{"formula": "magnesium zirconium titanium nitride MgZr2TiN", "sg": "P4/mmm", "xc": "r2SCAN", "electron occupation of the 4d subshell per zirconium atom": 3.2, "barycentre of the filled part of the Zr 4d band referenced to the Fermi energy [eV]": -1.72, "electron occupation of the 3d subshell per titanium atom": 2.8, "barycentre of the filled part of the Ti 3d band referenced to the Fermi energy [eV]": -1.59, "electron occupation of the 2p subshell per nitrogen atom": 4.1, "barycentre of the filled part of the N 2p band referenced to the Fermi energy [eV]": -4.88}
{"formula": "MnAs2O6", "sg": "P-31m", "xc": "r2SCAN+U", "electron occupation of the 3d subshell per manganese atom": 5.1, "normalized first moment of the occupied Mn 3d projected density of states about the VBM [eV]": -1.90, "electron occupation of the 4s subshell per arsenic atom": 0.7, "normalized first moment of the occupied As 4s projected density of states about the VBM [eV]": -10.53, "electron occupation of the 4p subshell per arsenic atom": 1.2, "normalized first moment of the occupied As 4p projected density of states about the VBM [eV]": -6.44}
{"formula": "intermetallic SrPd3Zn2", "sg": "P6/mmm", "xc": "r2SCAN", "electron occupation of the 4d subshell per palladium atom": 9.6, "barycentre of the filled part of the Pd 4d band referenced to the Fermi energy [eV]": -2.92, "electron occupation of the 3d subshell per zinc atom": 10, "barycentre of the filled part of the Zn 3d band referenced to the Fermi energy [eV]": -7.33}
{"formula": "intermetallic Ni4IrZn3", "sg": "Pmma", "xc": "r2SCAN", "electron occupation of the 3d subshell per nickel atom": 9.0, "barycentre of the filled part of the Ni 3d band referenced to the Fermi energy [eV]": -1.83, "electron occupation of the 5d subshell per iridium atom": 8.2, "barycentre of the filled part of the Ir 5d band referenced to the Fermi energy [eV]": -3.30, "electron occupation of the 3d subshell per zinc atom": 10, "barycentre of the filled part of the Zn 3d band referenced to the Fermi energy [eV]": -7.50}